MACE-MPA-0 (machine-learned potential) gives orthorhombic HfTiNbN₃ (hafnium titanium niobium nitride) [Imm2, No. 44] a formation energy from the elements of -1.5 eV per atom.
GGA-PBEsol gives the orthorhombic ordered Ga₀.₂Al₀.₈As(100) surface [Imm2, No. 44] (4.0 Å film) a specific surface energy of 0.7 J m⁻².
GGA-PBEsol gives cubic ordered PtAl₀.₂₅Ga₁.₇₅ [P4̄3m, No. 215] a theoretical density of 10.40 g/cm^3, a mean nearest-neighbor separation of 2.554 Å, a lattice parameter along the a axis of 5.913 Å, an avg. distance from Ga to its 4 NNs of 2.563 Å and an avg. distance from Al to its 4 NNs of 2.542 Å.
Experiment gives CdSe (wurtzite, P63mc) an electron affinity of 4.95 eV (300 K). GGA-PBEsol gives the wurtzite CdSe(101̄0) surface (11.2 Å film) a conduction band minimum below the vacuum level of 4.5 eV.
LDA gives the B2 CoAl(110) surface [Pm3̄m, No. 221] (10.1 Å film) (remark: doubtful: it includes the strain energy of another functional's geometry) a specific surface energy of 2.7 J m⁻².
GGA-PBE predicts that the half-Heusler ZrCoSb(110) surface [F4̄3m, No. 216] (8.6 Å film) has a specific surface energy of 1.7 J m⁻².
GGA-PBE gives the γ-TaNO(001) surface (6.4 Å film) a valence band maximum below the vacuum level of 6.0 eV.
RPBE gives the (10-10) surface of HfNi2Sb [P63/mmc] (11.0 Å film) a density of states within about 0.2 eV of the Fermi energy of 0.650 states/eV per atom.
MACE-MPA-0 (machine-learned potential) gives the (11-20) surface of SbTiO3 [R3m] (5.6 Å film) a specific surface energy of -0.1 J m⁻².
GGA-PBE gives a freestanding sheet of ordered SnPtSe₂.₅S₁.₅ (remark: doubtful: the reference from which the result counts may be unsound) a conduction band minimum below the vacuum level of 4.6 eV.
r²SCAN predicts that the FeB-type MnB(001) surface [Pnma, No. 62] (4.1 Å film) has a magnetic moment per atom of 1.5 μB per atom.
LAK gives TaNbP2 [Pmm2] a density of states within about 0.4 eV of the Fermi energy of 0.187 states/eV per atom.
GGA-PBE predicts that the trigonal ordered Ge₀.₅SiSn₀.₅C(112̄0) surface [P3m1, No. 156] (5.3 Å film) (remark: doubtful: the gap is so narrow that the bands may be crossed or inverted) has a theoretical minimum direct energy gap of 0.103 eV.
SevenNet-0+D3(BJ) (machine-learned potential) predicts that a neutral As vacancy (site 2 of 5) in In6PAs5 [Cm] (36-atom cell, from the pure elements) has a defect formation enthalpy ΔHf of 1.4 eV.
GGA-PBEsol predicts that the orthorhombic intermetallic TaW(010) surface [Cmmm, No. 65] (4.6 Å film) (remark: doubtful: it includes the strain energy of another functional's geometry) has a specific surface energy of 3.0 J m⁻².
GGA-PBE gives BeZnO2 [P3m1] a lattice parameter along the a axis of 2.967 Å and a lattice constant c of 5.010 Å.